ZrInAgTe3 in P21/m, (010)-oriented surface, slab thickness = 6.1 Å
functional: HSE06 hybrid DFT
remark: doubtful: it includes the strain energy of another functional's geometry
surface energy per unit area: 0.39 J/m²

Ni3Ti3Ge2Si in P-62m, (10-10)-oriented surface, slab thickness = 21.3 Å
functional: PET-OMat-S (machine-learned potential)
surface energy per unit area: 2.05 J/m²

Pt5W in Cmmm, (100)-oriented surface, slab thickness = 3.9 Å
functional: HISS
remark: doubtful: it includes the strain energy of another functional's geometry
surface energy per unit area: 2.22 J/m²

Ga2Cu2ScCa in P-3m1, (11-20)-oriented surface, slab thickness = 8.6 Å
functional: PET-OMAD-S (machine-learned potential)
surface energy per unit area: 1.35 J/m²

La3Fe2B2N3 in I4/mmm, (100) surface, 7.3 Å film
functional: PET-OMat-S (machine-learned potential)
surface energy per unit area: 1.30 J/m²

ZnRuSc4 in P4/mmm, (101)-oriented surface, slab thickness = 12.4 Å
functional: HSE06 hybrid DFT
remark: doubtful: it includes the strain energy of another functional's geometry
surface energy per unit area: 1.61 J/m²

LaMg4Ca3 in P4/mmm, (110)-oriented surface, slab thickness = 8.3 Å
functional: MACE-MPA-0 (machine-learned potential)
surface energy per unit area: 0.56 J/m²

ordered GaAs0.8Sb0.2 in I-4m2, (100)-oriented surface, slab thickness = 4.1 Å
functional: GGA-PBEsol
surface energy per unit area: 0.54 J/m²